With MACE-MPA-0 (machine-learned potential), we obtain for Sc6RuCo (I4/mmm, No. 139) a volume of 20.6 Å³/atom. With DFT-PBEsol, we obtain for Na2SrO2(11-20) surface (P-3m1, No. 164) (t_film = 11.2 Å) a calculated smallest direct gap of 1.974 eV. With DFT-HSE06, we obtain for K3Ir2O6 (R-3, No. 148) a calculated widest gap near the Fermi level of 0.689 eV and a calculated gap between filled and empty levels of 0.237 eV. Calculations on a neutral Si vacancy defect in CeRuSiH (P4/nmm, No. 129) (simulation box of 32 atoms) with DFT-PBEsol yield a mean outward shift of the defect site's first shell of neighbours of -0.076 Å and a largest shift of a host atom of 0.078 Å. Calculations on a Se atom occupying a Cl lattice site in Ag2ZnCl4 (I-4, No. 82) (doped with 12.5% selenium) with r²SCAN+D3(BJ) (remark: doubtful: the cells may differ in a second way, such as a distortion that only some of them made, so their differences needn't come from the stated change) yield a largest spin moment on one atom of 0.440 μB. With PBEsol+DMFT, we obtain for a S atom occupying a Se lattice site (site 1 of 4) in VSe2 (P-6m2, No. 187) (1 in every 24 substituted) a largest lasting moment of a d shell in the paramagnet of 0.654 μB and a largest instantaneous moment of a d shell of 1.901 μB. With DFT-r2SCAN, we obtain for Pt substituting for Rh in YRhF6 (R-3) (1 in 4) a net spin moment of the cell of 1 μB and a largest spin moment on one atom of 0.623 μB. Calculations on HfU3N4 (Pm-3m) with DFT (LDA) yield a bulk modulus of 265 GPa.